First-principles data

crystal & symmetry & method & theoretical E$_{g}$ [eV] \\
\hline
SrRh$_{2}$As$_{2}$ (strontium rhodium arsenide) & P2$_{1}$/c & HSE12s & 0.00 \\